Simulation summary

Q: What does r2SCAN on HSE06 geometries give for the O-Nb pair (O_i–Nb_Hf) in monoclinic hafnium oxide in P21/c (charge -2, spin 1/2, about C1 symmetry, nucleus: Nb with 8 O at 2.03 to 2.37 Å, part of the defect and with the most spin) (remark: transition-metal guests' couplings missed their lab check; the orbital term is left out, and may be large; in a test radical the isotropic part was over 25% off the all-electron value)?
A: The dipolar ⁹³Nb hyperfine coupling T (A∥ = A_iso + 2T) is 90.0 MHz.

Task: estimate the rev-vdW-DF2//r2SCAN+rVV10 result for the reaction Ni(hfac)2* → Ni vacancy + Ni(hfac)2(g) at a top Ni atom (originally bonded to 5 F) on NiF2(110) (cell area 1.20 nm²) (remark: not checked against measurements; a structure isn't fully relaxed; another spin state is close in energy; crowded by its periodic images).
Answer: energy cost of releasing the etch product from the surface into the gas phase 2.02 eV

Q: What does r2SCAN with a full core hole give for an O atom (neighbours Ga at 1.85 Å (which has 4 O), Ga at 1.92 Å (4 O), Ga at 1.99 Å (4 O); 2.22 Å from the defect) at an O vacancy (charge +2; the missing O was bonded to 4 Ga; nearest metals Ga at 1.9 Å, Ga at 2.1 Å, Ga at 2.2 Å, Ga at 2.4 Å and Ga at 3.6 Å) in a-GaZnO (Ga:Zn = 5:1) (broadened by 1 eV, energy scale aligned to the experimental peak of ZnO) (remark: not checked against measurements; a learned potential made the glass)?
A: The O K-edge σ_abs at peak 1 of 2 is 1.44 Mb and the O K-edge absorption cross section at the 2nd of 2 peaks is 0.81 Mb.

Q: What does RPBE//rev-vdW-DF2 give for CCHCHCHC* → CHCHCHC* + C* on aluminum/copper-terminated θ-CuAl2(101) (remark: not checked against measurements; the surface itself rearranges)?
A: The ΔE of reaction with adsorbates at infinite separation is 0.55 eV.

Q: What does LAK on r2SCAN geometries give for an O atom (bonded to 2 In, 1 Ga and 1 Zn; 3.95 Å from the defect) at interstitial H (charge +1; as a hydroxyl; nearest metals In at 2.6 Å, In at 2.7 Å, In at 2.7 Å, In at 3.0 Å and In at 3.1 Å) in amorphous In-Ga-Zn oxide (In:Ga:Zn = 4:1:1) (remark: such values missed their lab check; a learned potential made the glass)?
A: The ¹⁷O quadrupole coupling constant (C_Q) is 3.67 MHz.

Task: estimate the HSE06 ΔSCF on r2SCAN geometries result for the Y-Mg pair (Y_Al–Mg_Al) in corundum (alumina) (charge -1, atom: Y with 6 O at 2.04 to 2.31 Å, part of the defect) (remark: such values missed their lab check, which had only other elements).
Answer: Y 3d XPS chemical shift vs. Y on the Al site (q = 0) -0.53 eV

Task: estimate the DFT-r2SCAN result for a Zn atom (bonded to 4 O; 3.72 Å from the defect) at interstitial H (charge -1; as H on metal; nearest metals Zn at 1.7 Å, Zn at 1.7 Å, Zn at 2.6 Å, Ga at 2.7 Å and Zn at 2.7 Å) in a-GaZnO (Ga:Zn = 1:2) (remark: such values missed their lab check; a learned potential made the glass; usually not the lowest form at this charge).
Answer: C_Q(⁶⁷Zn) 18.1 MHz and electric field gradient asymmetry parameter 0.40

Task: estimate the CCSD(T)//ωB97X-D3(BJ) result for the gas-phase dissociative ionization e⁻ + Si(tBu)Cl3 → SiCl3 + tBu⁺ + 2 e⁻ (remark: not checked against measurements).
Answer: 0 K thermochemical threshold energy 10.56 eV

Q: What does rev-vdW-DF2 give for HCl(ads) → Cl(ads) + H(ads) on Ru(0001) with 6.9 Cl atoms per nm² preadsorbed (A = 1.02 nm²) (remark: not checked against measurements; an adsorbed state may be short-lived)?
A: The ΔE of reaction with adsorbates at infinite separation is -0.73 eV.

Q: What does RPBE//rev-vdW-DF2 give for the surface reaction Al(CH3)3F_ads → Al(CH3)2F_ads + CH3_ads at the Al/Ru-terminated (110) surface of RuAl (remark: a bond is so stretched that an adsorbate may be little more than its pieces)?
A: The activation energy from the adsorbed reactant is 0.04 eV.

Task: estimate the HSE06 on r2SCAN geometries result for an O atom (bonded to 3 In; 3.10 Å from the defect) at an O vacancy with one H 2.8 Å away (charge -1; as H on metal; the missing O was bonded to 4 In; the metals nearest to the vacant site are In at 1.7 Å, In at 2.0 Å, In at 2.2 Å, In at 2.4 Å and Ga at 3.4 Å) in In-Ga-Zn oxide (amorphous, 3:2:1 metal atomic ratio) (remark: such values missed their lab check; a learned potential made the glass; it may ionize in a larger cell; metals trap two of the electrons, and in HSE06 such forms are almost never as stable as charge +1; the sign means little, as η is near 1).
Answer: ¹⁷O quadrupole coupling constant (C_Q) 5.51 MHz

Q: What does RPBE give for diffusion of the interstitial F along the (112)[1-10] symmetric tilt grain boundary in C11b MoSi2 (remark: not checked against measurements; some host atoms leave their sites in the lowest form)?
A: The energy barrier to migration along [1-10] is 1.45 eV.

Task: estimate the r2SCAN+rVV10 result for polar orthorhombic (Pca21) Hf0.5Zr0.5O2 with Y on 12.5% of the cation sites and compensating vacancies on 3.12% of the O sites (clamped to the polar phase's (001) plane at +2% biaxial strain, in its own lowest orientation, one quasi-random Hf14Zr14Y4O62 cell).
Answer: effective coordination number of yttrium 6.7, mean bond length around Y 2.302 Å, effective coordination number of hafnium 6.4, mean bond length around Hf 2.128 Å, effective coordination number of zirconium 6.5 and mean bond length around Zr 2.148 Å

Q: What does r2SCAN ΔSCF on r2SCAN+rVV10 geometries give for a surface Mo atom (bonded to 10 Mo, and to C of the adsorbate; level with the adsorbate-free surface's top heavy atom) beside intact adsorbed Ru(EtCp)2 on pristine molybdenum (110) substrate (adsorption density 0.89 nm⁻²) (remark: its lab check passed, but had no case like this; partly dissociated, with a bond stretched by over 18%)?
A: The Mo 3d5/2 core-level binding energy (CLBE, Fermi-level reference, aligned to one measured peak) is 227.70 eV, the Mo 3d5/2 BE shift from the substrate signal is -0.19 eV, the Mo 3d5/2 initial-state shift vs. the substrate line is -0.10 eV and the final-state component of the Mo 3d5/2 CLS (referenced to the substrate line) is -0.09 eV.

Task: estimate the r2SCAN+rVV10 result for PH3 adsorbed at the bare (100) facet of TaC (undissociated, 0.78 molecules/nm²).
Answer: energy cost of deforming the surface to its adsorbed geometry 0.13 eV, energy cost of distorting the adsorbate from its free geometry to its adsorbed geometry 0.04 eV, interaction energy of adsorbate and substrate frozen in their adsorbed geometries -1.21 eV, E_ads,nl (nonlocal dispersion part of the adsorption energy) -0.22 eV, adsorption ΔZPE 0.08 eV and harmonic wavenumber of the highest-frequency adsorbate mode 2418 1/cm

Q: What does binary-encounter-Bethe (BEB) theory on G0W0 levels//ωB97X-D3(BJ) give for gaseous ScH2(OH) (name: dihydrido(hydroxo)scandium) (remark: not checked against measurements)?
A: The total electron-impact ionization cross section at 10 eV is 0.0518 Å², the total electron-impact ionization cross section at 12 eV is 0.641 Å², the total electron-impact ionization cross section at 15 eV is 1.87 Å², the total electron-impact ionization cross section at 20 eV is 3.56 Å², the total electron-impact ionization cross section at 30 eV is 5.50 Å² and the total electron-impact ionization cross section at 50 eV is 6.87 Å².

Q: What does HSE06 ΔSCF give for an N atom (bonded to 4 Si at 1.84 to 2.01 Å; 4.4 Å from the defect's centre; 5.3 Å into the amorphous Si3N4 from the other interface) at an N vacancy (charge +1; 6.2 Å into the amorphous Si3N4 from the interface) in a stack of SiO2/Si3N4 interface (remark: atoms' shifts narrowly missed their lab check; one small model of the interface)?
A: The N 1s core-level shift relative to the same atom in the defect-free structure is 1.74 eV.

Task: estimate the DD-PBE0 on HSE06 geometries result for Fe on Ga's site next to Zn on Ga's site in beta-Ga2O3 in C2/m (charge +1, spin 3/2, on the Ga site with 4 O at a mean 1.84 Å and the Ga site with 6 O at a mean 2.00 Å, about C1 symmetry, nucleus: O with 1 Fe at 1.72 Å, 1 Zn at 2.07 Å and 1 Ga at 2.10 Å, 1.72 Å from the atom with the most spin) (remark: the ground state is unsure).
Answer: isotropic ¹⁷O hyperfine constant A_iso -12.6 MHz, anisotropic ¹⁷O hyperfine coupling constant b (A∥ = a + 2b) 13.8 MHz, electric quadrupole interaction constant eQV_zz/h of O-17 -6.45 MHz and site spin magnetisation (Voronoi-cell integration) 0.216 electrons

Q: What does DFT-HSE06 give for wurtzite ZnO with Na on 8.33% of the cation sites and compensating vacancies on 4.17% of the O sites (stress-free, one quasi-random Zn44Na4O46 cell) (remark: not checked against measurements)?
A: The ε⊥^S (static, E ⊥ c) is 7.86 and the static dielectric constant along c at fixed strain is 8.61.

Task: estimate the r2SCAN+rVV10 result for a free-standing (101) film of 6 cation layers cut from rutile (P42/mnm) GeO2 (2×1 cell, with 2 × (O added as a peroxide) on each face per 46 Å² cell) (remark: not checked against measurements).
Answer: average nearest-neighbour bond length in cation plane 1 counted inwards from the surface (mean of upper and lower faces) 1.827 Å, average nearest-neighbour bond length in cation plane 2 counted inwards from the surface (mean of upper and lower faces) 1.886 Å and average nearest-neighbour bond length in cation plane 3 counted inwards from the surface (mean of upper and lower faces) 1.887 Å

Q: What does r2SCAN with semicore states give for an In atom (bonded to 6 O at 2.07 to 2.39 Å) (the lower in coupling of 2 such) in a-InZnO (In:Zn = 5:1) (undefected host, quenched structure no. 3) (remark: such values missed their lab check, which had only other elements; a learned potential made the glass)?
A: The C_Q(¹¹⁵In) is -328 MHz.

Task: estimate the DFT-r2SCAN result for a Ga atom (bonded to 4 O; 3.00 Å from the defect) at interstitial H (charge +1; as a hydroxyl; nearest metals Ga at 2.4 Å, Ga at 2.4 Å, In at 2.8 Å, In at 2.9 Å and Ga at 3.0 Å) in amorphous In-Ga oxide (In:Ga = 1:1) (remark: such values missed their lab check; a learned potential made the glass; includes a lasting rearrangement of the glass).
Answer: ⁷¹Ga quadrupolar coupling constant C_Q 18.1 MHz and electric field gradient asymmetry parameter 0.50

Q: What does LAK on r2SCAN geometries give for an O atom (bonded to 1 Ga and 2 Zn at 1.84 to 2.07 Å) in a-GaZnO (Ga:Zn = 1:1) (undefected host, quenched structure no. 7) (remark: such values missed their lab check; a learned potential made the glass)?
A: The ¹⁷O quadrupole coupling constant (C_Q) is 3.93 MHz.

Task: estimate the PBEsol ΔSCF on r2SCAN+rVV10 geometries result for a C atom (in C2H6GaN; bonded to 3 H and N; one of 2 alike) of the adsorbed product of the step O-Ga(NMe2)2* + H → O-Ga(NMe2)* + HNMe2 (earlier: Ga(NMe2)3 monomer binds at O-H and loses NMe2 as HNMe2) on OH-terminated α-cristobalite SiO2(101) bearing 4.9 single Si–OH groups per square nanometer (adsorption density 0.61 nm⁻²) (remark: not checked against measurements; the product may have lower forms).
Answer: core-level C 1s binding-energy shift (relative to C bonded to 3 H and N in gaseous Ga(NMe2)3) 0.18 eV

Q: What does r2SCAN+rVV10 give for the ligand transfer F* + SiHCl(CH3)2 → Cl* + SiHF(CH3)2, which hands Cl to the added Zn atom (originally bonded to 5 F) on (110) surface of ZnF2 with one extra ZnF2 unit (cell area 1.65 nm²) (remark: not checked against measurements; the product has a lower form)?
A: The net reaction energy including product desorption, relative to the separated reactants is -0.36 eV and the desorption energy (E_des) of the gas-phase product is 1.14 eV.

Q: What does DFT-r2SCAN give for an O atom (bonded to 2 In and 1 Zn; to 2 In and 2 Zn without the defect; 1.64 Å from the defect) at interstitial H (charge +1; as a hydroxyl; nearest metals Zn at 2.2 Å, Zn at 2.5 Å, In at 2.7 Å, In at 2.8 Å and Zn at 2.8 Å) in amorphous In-Zn oxide (In:Zn = 1:3) (remark: such values missed their lab check; a learned potential made the glass)?
A: The ¹⁷O quadrupole coupling constant (C_Q) is 2.92 MHz and the electric field gradient asymmetry parameter is 0.61.

Task: estimate the LDA on r2SCAN+rVV10 geometries result for a shorted capacitor of wurtzite ZnO (0001) between N-ended ZrN(111) electrodes (8 cation planes thick, rock-salt ZrN strained to fit the film, abrupt single-domain model) (remark: not checked against measurements; carriers spilled into the film in r2SCAN+rVV10, so barriers and fields reflect a pinned band edge, not the interface).
Answer: out-of-plane electric field Ez inside the film (negative if antiparallel to P) -6.6 MV/cm

Task: estimate the RPBE on rescaled rev-vdW-DF2 geometries result for subsurface interstitial H under the TiN(100) surface (the most weakly bound atom of an adsorbed layer of 9.8 H atoms/nm² (7 per cell), with the others left on the surface, most stable site up to 2.15 Å deep) (remark: the same calculation in rev-vdW-DF2 missed its lab check on pure metals; metastable, as a structure with two adatoms bonded lies lower; reference state: metastable, as a structure with two adatoms bonded lies lower).
Answer: energy difference ΔE with respect to H at the surface adsorption site 0.72 eV

Task: estimate the RPBE on r2SCAN+rVV10 geometries result for one Y atom on a free-standing pristine SnS2 monolayer with the octahedral 1T structure (remark: the same calculation in r2SCAN+rVV10 missed its lab check; may not be converged; a lower state that displaces an atom of the sheet isn't counted).
Answer: binding energy at the most stable site, relative to the free atom (positive = bound) 5.23 eV

Task: estimate the DFT-HSE06 result for Ni substitution at W paired with a neighbouring H adatom, free-standing 2D 2H-WSe2.
Answer: stable defect charge q (EF = midgap) 0.00 e, stable charge state, max. 1 e and lowest accessible stable charge state q -1 e

Task: estimate the DFT-HSE06 result for Hf-site Zn (Zn_Hf) in zircon-type hafnium silicate (charge -1, spin 1/2, about Cs symmetry, nucleus: O with 1 Si at 1.61 Å and 2 Hf at 2.12 to 2.25 Å, 2.67 Å from the atom with the most spin, mean of 2 alike) (remark: this charge is never the stable one).
Answer: isotropic ¹⁷O hyperfine constant A_iso -0.53 MHz, anisotropic ¹⁷O hyperfine coupling constant b (A∥ = a + 2b) -4.14 MHz, electric quadrupole interaction constant eQV_zz/h of O-17 -2.52 MHz, asymmetry parameter η 0.86, site spin magnetisation (Voronoi-cell integration) 0.021 electrons and net p-electron spin within the atom's projector augmented-wave sphere 0.019 electrons

Q: What does HSE06 on r2SCAN+rVV10 geometries give for polar orthorhombic (Pca21) Hf0.5Zr0.5O2 with Sr on 6.25% of the cation sites and W on 6.25% of the cation sites (stress-free, one quasi-random Hf14Zr14Sr2W2O64 cell, uniform polarization reversal with the polar and spacer layers swapping roles) (remark: not checked against measurements)?
A: The polarization reversal barrier is 23.7 meV per formula unit.